We ran r2SCAN on PdPt7 (space group Fm-3m) (non-spin-polarized) and found that its computed Eg is 0.00 eV. We ran r2SCAN+rVV10 on Sn2MoO7 (space group P2_1/c) and found that its formation enthalpy is -1.97 eV per atom. When Cr4Co11H15 (space group I4/m) is calculated with r2SCAN, the formation enthalpy is 0.09 eV per atom. When MnBe2 (space group P63/mmc) is calculated with r2SCAN, the volume per atom is 9.3 Å3/atom. When ZnGa4As4S (11-23) (space group R3m) is calculated with r2SCAN (remark: may be polar), the surface energy per unit area is 0.84 J m-2. We ran r2SCAN+U on LaV3O6 (space group C2/m) and found that its formation enthalpy is -2.83 eV per atom. We ran r2SCAN on NiFeN (space group P4/mmm) and found that its B0 is 200 GPa. We ran r2SCAN on Ba2CuSe3 (space group Immm) and found that its formation enthalpy is -1.60 eV per atom. We ran r2SCAN+rVV10 on YBiIrO5 (space group P4/nmm) (remark: the magnetic order is undecided) and found that its maximum on-site magnetic moment is 0.26 μ_B, its net magnetization is 0.03 T, its magnitude of the spin polarisation of the Fermi-level density of states is 41 % and its magnetic energy difference ΔE = E_other − EFM (lowest-energy other order) is 0.0 meV per magnetic atom. We ran r2SCAN+rVV10 on La2Yb2Te5 (space group Pmc21) and found that its formation enthalpy is -1.85 eV per atom. When ZnNiRuO4 (space group P4_122) is calculated with r2SCAN+U, the volume per atom is 10.7 Å3/atom. We ran r2SCAN on WGa (space group Pbcm) and found that its net magnetization is 0.00 μ_B/atom. When NiO2 (space group P4_2/mnm) (non-spin-polarized) is calculated with r2SCAN, the mass per unit volume is 5.80 g/cm³, the atomization energy per atom is 4.20 eV per atom and the density of states at the Fermi energy is 0.861 per eV per atom. When Fe6Al2C (space group Fm-3m) is calculated with r2SCAN, the maximum on-site magnetic moment is 2.39 μ_B, the net magnetization is 0.00 T, the magnitude of the spin polarisation of the Fermi-level density of states is 0.00 % and the magnetic energy difference ΔE = E_other − EFM (lowest-energy other order) is -5 meV per magnetic atom. We ran r2SCAN+U on NiMo2O6 (space group Pbcn) (remark: the magnetic order is undecided) and found that its maximum on-site magnetic moment is 1.69 μ_B, its magnitude of the spin polarisation of the Fermi-level density of states is 100 % and its magnetic energy difference ΔE = E_other − EFM (lowest-energy other order) is -9 meV per magnetic atom. When LiAlTiO4 (space group Imma) is calculated with r2SCAN, the formation enthalpy is -3.09 eV per atom. We ran r2SCAN on Co2Ru5 (space group R-3m) (remark: the magnetic order is undecided) and found that its net magnetization is 0.51 μ_B/atom. When Cs3SrPtBi (0 1 1) (space group Pmn2_1) is calculated with r2SCAN (remark: may be polar), the surface energy per unit area is 0.28 J m-2. We ran derived from diffusion Monte Carlo on cohesion (with LDA's fixed nodes) and from the RPA on formation and cohesion (on r2SCAN's orbitals) on CO2 (space group Pbcn) and found that its cohesive-energy deficit in the random-phase approximation (RPA) is 0.35 eV per atom. When VCo (space group Pm-3m) is calculated with r2SCAN, the shear modulus μ is 105 GPa and the Young's modulus is 270 GPa. When LiBa4MnW2O12 (space group P3m1) is calculated with r2SCAN+U, the volume per atom is 14.0 Å3/atom. We ran r2SCAN+rVV10 on ZrCoNi2P (space group F-43m) and found that its net magnetization is 0.30 μ_B/atom. When WFeBi2 (space group P3m1) is calculated with r2SCAN+rVV10, the formation enthalpy is 0.07 eV per atom. When Fe2InIrO6 (space group P-3m1) is calculated with r2SCAN, the stabilization energy of the most stable spin configuration found, collinear or not, relative to the trial's own configuration is 13.9 meV per magnetic atom, the stabilisation energy of non-collinear magnetic order at fixed crystal structure is 22.4 meV per magnetic atom, the angle between moments on the nearest non-collinearly aligned neighbours is 120 degrees, the energy gain of noncollinear order over the lowest collinear state is 13.9 meV per magnetic atom, the E(lowest coplanar or collinear) − E(noncoplanar) is 0.0 meV per magnetic atom and the energy of the FM state above the lowest magnetic order (collinear or noncollinear) is 250 meV per magnetic atom. We ran r2SCAN on Sc6Ir2B (space group P-62m) and found that its net magnetization is 0.18 μ_B/atom. We ran PBEsol on BeCrN2 (space group R3m) and found that its shear modulus μ is 189 GPa and its Young's modulus is 467 GPa. When antifluorite Mg2Ge (space group Fm-3m) is calculated with AFQMC on the volume (with the RPA's size correction and r2SCAN's curve), the B0 (AFQMC) is 58 GPa and the V_AFQMC is 21.45 Å3/atom. As measured, Mg2Ge (Fm-3m) has a bulk modulus of 54.6 GPa (Voigt average from measured stiffnesses). When Mg2Si2As3P (space group C2) is calculated with r2SCAN, the mass per unit volume is 3.29 g/cm³, the E_compound − E_competing phases is 2 meV per atom and the atomization energy per atom is 3.54 eV per atom. We ran r2SCAN+rVV10 on Mg2CoSe3 (space group Cm) and found that its volume per atom is 20.5 Å3/atom. We ran r2SCAN on Lu4O5 (space group C2/m) and found that its volume per atom is 14.6 Å3/atom. When Ti2CN4 (space group Pnma) is calculated with r2SCAN+rVV10, the computed Eg (direct) is 1.16 eV. We ran r2SCAN+U on V5O12 (space group P2_1/c) and found that its formation enthalpy is -2.30 eV per atom.